First-principles data

Al2BGaN4 [Ama2] by PET-OMat-S (machine-learned potential) => E_form -1.00 eV atom⁻¹
Ga3InSb4 [R3m] by DFT-LDA => E_form -0.12 eV atom⁻¹
GdRhSb2 [P4/nmm] by PBE+U => E_form -0.77 eV atom⁻¹
CoS3Y [Pm-3m] by DFT (PBEsol) => E_form -0.83 eV atom⁻¹
Ga3InP4 [R3m] by DFT (PBEsol) => E_form -0.33 eV atom⁻¹
Ta2Si3C5 [R3m] by PET-OMat-S (machine-learned potential) => E_form -0.05 eV atom⁻¹
AgCuIn2Se4 [Aem2] by DFT (PBEsol) => E_form -0.32 eV atom⁻¹
As2Cs2FeO7 [Cc] by PBE+U => E_form -1.92 eV atom⁻¹
Ca2BiTaO6 [P4/mmm] by DFT (PBE) => E_form -2.13 eV atom⁻¹
CaCuO3Sn [P4mm] by rev-vdW-DF2 => E_form -1.64 eV atom⁻¹
CsLiH2O2 [Pm] by MACE-MPA-0 (machine-learned potential) => E_form -1.46 eV atom⁻¹
C2HfZr [P4/mmm] by DFT (PBE) => E_form -0.96 eV atom⁻¹
Be5Sc [P6/mmm] by RPBE => E_form -0.19 eV atom⁻¹
PdRuSi6Ti [P3m1] by DFT (PBE) (remark: doubtful: it includes the strain energy of another functional's geometry) => E_form -0.25 eV atom⁻¹
AuCrFePt [Pmm2] by rSCAN => E_form -0.17 eV atom⁻¹
PbGe3 [P3m1] by DFT (PBEsol) => E_form 0.21 eV atom⁻¹
AgFeGeO4 [P6_222] by PBE+U => E_form -1.50 eV atom⁻¹
Co2O4Rb3 [Cmcm] by PBE+U => E_form -1.45 eV atom⁻¹
Li2O6PTa [P4/m] by DFT (PBE) => E_form -2.16 eV atom⁻¹
HfN3VZr [P3m1] by SevenNet-l3i5 (machine-learned potential) => E_form -1.47 eV atom⁻¹
CoNi2Rh [C2/m] by DFT (PBE) (remark: doubtful: it includes the strain energy of another functional's geometry) => E_form 0.05 eV atom⁻¹
ZnSiN2 (zinc silicon nitride) [R3m] by PBEsol+D3(BJ) (remark: doubtful: it includes the strain energy of another functional's geometry) => E_form -0.83 eV atom⁻¹
AlFeO3 [R3c] by SCAN (remark: not the ground state; doubtful: it includes the strain energy of another functional's geometry) => E_form -2.51 eV atom⁻¹
CdMn3Te4 [P-3m1] by optB86b-vdW => E_form -0.08 eV atom⁻¹
Ca2In2O5 [C2/c] by DFT-LDA => E_form -2.46 eV atom⁻¹
HfO4Sn [P-4m2] by DFT (r2SCAN) (remark: doubtful: it includes the strain energy of another functional's geometry) => E_form -2.80 eV atom⁻¹
C2NbSiTi2 [P-6m2] by PET-OMat-S (machine-learned potential) => E_form -0.78 eV atom⁻¹
BiLi2O6V [P4/m] by WC (remark: doubtful: it includes the strain energy of another functional's geometry) => E_form -1.55 eV atom⁻¹
Si4TiZr [C2/m] by LAK (remark: doubtful: it includes the strain energy of another functional's geometry) => E_form -0.44 eV atom⁻¹
Ti2HfCN2 [P3m1] by DFT (PBEsol) => E_form -1.62 eV atom⁻¹
Ba2BiO6Ta [I4/m] by SevenNet-l3i5 (machine-learned potential) => E_form -2.54 eV atom⁻¹
HfO6Pb2Ti [P4/mmm] by DFT-LDA (remark: doubtful: it includes the strain energy of another functional's geometry) => E_form -2.66 eV atom⁻¹